compound	space group	case	method	remark	result
α-cristobalite GeO2	-	small hole polaron	r²SCAN	-	stabilisation energy of the self-trapped state 0.70 eV; trap level above the valence band edge 2.06 eV; lattice distortion energy 1.36 eV; migration barrier 0.16 eV
tetragonal Ga2GeSe	I-42d	small hole polaron	r²SCAN	no self-trapped carrier was found	stabilisation energy of the self-trapped state 0.00 eV
orthorhombic ZnSn2O5	Cmcm	small hole polaron	r²SCAN	-	stabilisation energy of the self-trapped state 0.37 eV; trap level above the valence band edge 0.98 eV; lattice distortion energy 0.61 eV
monoclinic ordered GeSe0.5S0.5	P21/m	small electron polaron	r²SCAN+rVV10	no self-trapped carrier was found	stabilisation energy of the self-trapped state 0.00 eV
orthorhombic CsErZnSe3	Cmcm	small hole polaron	r²SCAN+rVV10	no self-trapped carrier was found	stabilisation energy of the self-trapped state 0.00 eV
triclinic C16H13ClO2S	P-1	small electron polaron	r²SCAN+rVV10	the carrier may be free	stabilisation energy of the self-trapped state 0.09 eV; depth of the level below the bottom of the conduction band 0.24 eV; lattice distortion energy 0.15 eV
rhombohedral Mg3TeO6	R-3	small electron polaron	r²SCAN	-	stabilisation energy of the self-trapped state 0.49 eV; depth of the level below the bottom of the conduction band 2.05 eV; lattice distortion energy 1.56 eV
Cs2ZrF6	P-3m1	self-trapped hole	r²SCAN	-	stabilisation energy of the self-trapped state 1.92 eV; trap level above the valence band edge 4.76 eV; lattice distortion energy 2.84 eV
monoclinic BaTi2F10	C2/c	small electron polaron	r²SCAN	-	stabilisation energy of the self-trapped state 1.13 eV; depth of the level below the bottom of the conduction band 2.46 eV; lattice distortion energy 1.33 eV; migration barrier 0.31 eV
Zn2SiO4-III	-	small electron polaron	r²SCAN	no self-trapped carrier was found	stabilisation energy of the self-trapped state 0.00 eV
trigonal KInBr3	P-3	small electron polaron	r²SCAN+rVV10	-	stabilisation energy of the self-trapped state 0.42 eV; depth of the level below the bottom of the conduction band 1.26 eV; lattice distortion energy 0.84 eV; migration barrier 0.18 eV
tetragonal Hf2ZrPt4Sb4	I-42m	small hole polaron	r²SCAN	no self-trapped carrier was found	stabilisation energy of the self-trapped state 0.00 eV